Calculated properties

Calculations on a C atom occupying a N lattice site (CN) in wurtzite AlN (under +0.75% of biaxial strain in the (0001) plane, 1 in 18) with PBE+D4 yield a largest spin moment on one atom of 0.577 μB.
Calculations on a neutral Mg vacancy in MgZnF4 (Cmmm) (under -2% of biaxial strain in the (001) plane ({001} on the underlying tetragonal axes), 24-atom cell) with GGA-PBEsol yield a largest spin moment on one atom of 0.240 μB.
Calculations on a Sn atom occupying an Al lattice site (SnAl) (4-fold site) in Al<sub>2</sub>CS (P3m1, No. 156) (1 in 18) with SCAN yield a largest spin moment on one atom of 0.218 μB.
With RPBE, we obtain for a neutral In interstitial in InAlO3 (R3m) (35-atom cell) a largest spin moment on one atom of 0.194 μB.
With GGA-PBEsol, we obtain for the (001) surface of ε-FeSi (P213) (4.4 Å film) a largest spin moment on one atom of 1.872 μB.
Calculations on Hf4Sn12PS31 (R3m) with GGA-PBE yield a largest spin moment on one atom of 0.333 μB.
With WC, we obtain for a neutral missing C atom (VC) in CaCN<sub>2</sub> (C2/m, No. 12) (under -0.5% of biaxial strain in the (0001) plane, 32-atom cell) a largest spin moment on one atom of 0.810 μB.
Calculations on the (100) surface of TiCrO4 (Pmn21) (5.8 Å film) with GGA-PBEsol yield a largest spin moment on one atom of 2.022 μB.
With r²SCAN, we obtain for NbTiO<sub>4</sub> (F222, No. 22) a largest spin moment on one atom of 0.372 μB.
With LDA+U, we obtain for Ga<sub>2</sub>FeF<sub>9</sub> (P-3m1, No. 164) a largest spin moment on one atom of 4.261 μB.
Calculations on a Ge atom occupying an In lattice site (GeIn) in a sheet of InSe (1 in 24) with HSE06+D3(BJ) yield a largest spin moment on one atom of 0.108 μB.
With HSEsol, we obtain for Ti<sub>2</sub>WHfO<sub>8</sub> (Cmm2, No. 35) a largest spin moment on one atom of 0.474 μB.
Calculations on SnFeCu<sub>2</sub>S<sub>4</sub> (Fmm2, No. 42) with r²SCAN yield a largest spin moment on one atom of 3.104 μB.
With GGA-PBE, we obtain for a neutral Br-on-Mo antisite in MoSBr (F-43m) (24-atom cell) a largest spin moment on one atom of 0.113 μB.
With GGA-PBE, we obtain for a Cu atom occupying a Ni lattice site (CuNi) in Ni<sub>2</sub>FeMn (P4/mmm, No. 123) (12.5% Cu) a largest spin moment on one atom of 3.394 μB.
With GGA-PBE, we obtain for a CrAgS<sub>2</sub>(11-20) slab (R3m, No. 160) (5.3 Å film) a largest spin moment on one atom of 2.756 μB.
With GGA-PBE, we obtain for TiSrLiH<sub>6</sub> (F-43m, No. 216) a largest spin moment on one atom of 0.817 μB.
With DFT-LDA, we obtain for CdCl2-type CoCl<sub>2</sub> a largest spin moment on one atom of 2.486 μB. Measurements on it find an ordered moment of 3.1 μB (rhombohedral, for Co, neutron diffraction).
Calculations on a Mn<sub>2</sub>SSe(11-20) slab (P3m1, No. 156) (6.0 Å film) with vdW-DF2 (remark: not the ground state) yield a largest spin moment on one atom of 4.439 μB.
Calculations on MnCr2O4 (I41md) with revPBE yield a largest spin moment on one atom of 3.745 μB.
With rSCAN, we obtain for Ni<sub>2</sub>RbCsCl<sub>6</sub> (P-6m2, No. 187) a largest spin moment on one atom of 1.568 μB.
With GGA-PBEsol, we obtain for CrNaSe<sub>2</sub> (R-3m, No. 166) a largest spin moment on one atom of 2.847 μB. Experimentally, it has an ordered moment of 2.3 μB (for Cr, neutron diffraction).
With r²SCAN, we obtain for a neutral Ga vacancy in GaAlN2 (P3m1) (36-atom cell) a largest spin moment on one atom of 0.255 μB.
Calculations on ReK<sub>2</sub>I<sub>6</sub> (Fm-3m, No. 225) with r²SCAN yield a largest spin moment on one atom of 2.538 μB.